When Si–N bond scission by aqueous HF/H₃PO₄ in the SiN_x model cluster Si(NH₂)₃-N(SiH₃)₂ (associative mechanism, 3 additional explicit waters, preformed etchant complex at 1 mol/L) is calculated with ωB97M-V/SMD//B3LYP-D4 (remark: this method missed its lab check), the Gibbs energy of the eighth transition state relative to the separated reactants (Si-F forms, 25 °C) is -42.7 kJ/mol, the Gibbs energy of the eighth intermediate relative to the separated reactants (adduct, 25 °C) is -134.9 kJ/mol, the Gibbs energy of the ninth transition state relative to the separated reactants (H transfer, 25 °C) is -79.7 kJ/mol, the Gibbs energy of the ninth intermediate relative to the separated reactants (adduct, 25 °C) is -83.7 kJ/mol and the Gibbs energy of the tenth transition state relative to the separated reactants (Si-N breaks, 25 °C) is -66.9 kJ/mol.